Q: What does r²SCAN+SOC give for Al2CaSb (#123) (fixed CaIn2Sb cell) (remark: doubtful)?
A: The average electron speed at the Fermi level is 7.346 10⁵ m/s.

Task: estimate the r²SCAN result for NiAg3 (I4/mmm).
Answer: average electron speed at the Fermi level 5.985 10⁵ m/s

Task: estimate the HSE06 result for Au2Nb (#191) ((11-20) in-plane biaxial strain of -4.5%, no out-of-plane cell relaxation) (remark: doubtful).
Answer: average electron speed at the Fermi level 9.356 10⁵ m/s

Task: estimate the PBEsol result for HgTe (P63/mmc) (at 0.5 GPa) (remark: doubtful).
Answer: average electron speed at the Fermi level 3.497 10⁵ m/s

Task: estimate the r²SCAN result for Cu3Au-type Pt3V (biaxially strained by +1% in the (001) plane) (remark: doubtful).
Answer: average electron speed at the Fermi level 2.922 10⁵ m/s

Task: estimate the PBEsol result for FeS (#194) (remark: doubtful).
Answer: average electron speed at the Fermi level 2.546 10⁵ m/s

Task: estimate the r²SCAN result for YCa3 (#65) (at 8 GPa).
Answer: average electron speed at the Fermi level 1.994 10⁵ m/s

Q: What does r²SCAN give for CuAg (#123) (under uniaxial strain of -2% in the [100] direction) (remark: doubtful)?
A: The average electron speed at the Fermi level is 12.20 10⁵ m/s.

Task: estimate the PBEsol result for SnTi3 (#221) (biaxially strained by -2.4% in the (110) plane) (remark: doubtful).
Answer: average electron speed at the Fermi level 1.955 10⁵ m/s

Q: What does WC give for MoTiN2 (#164) (remark: doubtful)?
A: The average electron speed at the Fermi level is 3.287 10⁵ m/s.

Task: estimate the SCAN result for CV2 (#164) (biaxially strained by -1% in the (11-20) plane).
Answer: average electron speed at the Fermi level 2.400 10⁵ m/s